Simulation summary

1. a-InGaZnO4 obtained at a quenching rate of 270 K ps⁻¹, In atom (bonded to 6 O; 3.54 Å from the defect) at interstitial H (charge -1; as H on metal; nearest metals Ga at 1.7 Å, Zn at 1.8 Å, Zn at 2.6 Å, In at 3.0 Å and Ga at 3.1 Å): LAK on r²SCAN geometries (remark: such values missed their lab check, which had only other elements; a learned potential made the glass; usually not the lowest form at this charge) indium-115 quadrupolar coupling C_Q -228 MHz